Ti6TeS (Amm2), ordered Amm2 structure with 0% unlike-atom pairs by r²SCAN -> lattice constant a 8.057 Å, lattice constant b 3.437 Å, lattice constant c 9.692 Å, density 5.530 g/cm³, mean distance to the nearest neighbour 2.581 Å
Hf5C4O (R-3m) by PBEsol -> volume 12.2 Å³/atom
KCuS (Cmcm) by TASK -> calculated smallest direct gap 1.896 eV
Ru3Ti5 (P4/mmm) by PBEsol -> bulk modulus 192 GPa